monoclinic hafnium oxide, Al_Hf–Ti_Hf pair, charge 0, spin 1/2, about C1 symmetry, nucleus: Ti with 7 O at 1.89 to 2.31 Å, part of the defect, 2.24 Å from the atom with the most spin by r²SCAN on HSE06 geometries (remark: a lower, rearranged state exists) => net spin on the atom (in its Voronoi cell) -0.023 electrons
3C-SiC (F-43m), C on Si's site next to C on Si's site, 3C polytype, charge +1, spin 1/2, about Cs symmetry, nucleus: Si with 4 C at 1.88 to 1.92 Å, 4.3 Å from the atom with the most spin by r²SCAN on HSE06 geometries => net spin on the atom (in its Voronoi cell) 0.011 electrons